Computed values

gas-phase reaction Al(NiPr2)3 → Al(NHiPr)(NiPr2)2 + propene; transition-state theory on r²SCAN-D4//PBE0-D3(BJ) (remark: not checked against measurements); log10 of the high-pressure rate constant in s⁻¹ (200 °C) -16.0; log10 of the high-pressure rate constant in s⁻¹ (300 °C) -11.0; log10 of the high-pressure rate constant in s⁻¹ (400 °C) -7.4
gas-phase reaction Mg(iPr)2 → MgH(iPr) + propene; transition-state theory on CCSD(T)//PBE0-D3(BJ) (remark: not checked against measurements); log10 of the high-pressure rate constant in s⁻¹ (200 °C) -1.9; log10 of the high-pressure rate constant in s⁻¹ (300 °C) 0.7; log10 of the high-pressure rate constant in s⁻¹ (400 °C) 2.6
gas-phase reaction TeH(OSiMe3) → Te + SiMe3(OH); transition-state theory on PBE0-D3(BJ) (remark: not checked against measurements; the products need a change of spin); log10 of the high-pressure rate constant in s⁻¹ (200 °C) -5.3; log10 of the high-pressure rate constant in s⁻¹ (300 °C) -2.1; log10 of the high-pressure rate constant in s⁻¹ (400 °C) 0.2
gas-phase reaction Bi(NEt2)3 → Bi(NHEt)(NEt2)2 + C2H4; transition-state theory on ωB97M(2)//PBE0-D3(BJ) (remark: not checked against measurements); log10 of the high-pressure rate constant in s⁻¹ (200 °C) -15.2; log10 of the high-pressure rate constant in s⁻¹ (300 °C) -10.2; log10 of the high-pressure rate constant in s⁻¹ (400 °C) -6.7